Simulation summary

When Al<sub>Si</sub> (6-fold site) in Ge1 Ni4 Si3 in Amm2 (doped with 16.7% aluminum) is calculated with DFT-r2SCAN, the DOS within ~0.4 eV of E<sub>F</sub> is 0.216 states/eV per atom.
When the (11-20) Al1 As1 Ga2 Sb2 surface in P3m1 (slab thickness = 6.4 Å) is calculated with DFT-r2SCAN, the E<sub>vac</sub> − E<sub>VBM</sub> is 5.1 eV.
We ran DFT-r2SCAN on the (100) O2 Zr1 surface in P4<sub>2</sub>/nmc (slab thickness = 10.8 Å) and found that its theoretical lowest direct band-gap energy E<sub>dir</sub> is 4.022 eV. Experiment gives O2 Zr1 (tetragonal, P42/nmc) a smallest direct gap of 5.87 eV (film, nanostructure, 5 nm layers in Al2O3 nanolaminate, Al2O3 absorption subtracted, optical transmission and reflection).
When B<sub>C</sub> (next to 3 Nb and 3 Ta) in C5 Hf2 Nb1 Ta2 in R-3m (doped with 20% boron) is calculated with DFT-r2SCAN, the DOS within ~0.4 eV of E<sub>F</sub> is 0.256 states/eV per atom.